First-principles data

Formula & Symmetry & Case & Functional & Result \\
\hline
Zr12IrIn3 & P4/mmm & 193Ir Mössbauer spectrum & r2SCAN & Ir Mössbauer shift δ (w.r.t. Ir metal) 1.47 mm/s \\
Ti3C2S & P63/mmc & - & r2SCAN & interband ε$_{2}$ averaged over 800–2500 nm 38 \\